* lead(II) oxide (Pnma), isolated sheet, 2 layers: BEEF-vdW calculated band gap 2.2 eV; vs expt.: bulk PbO (litharge (α, tetragonal), P4/nmm): band gap = 1.9 eV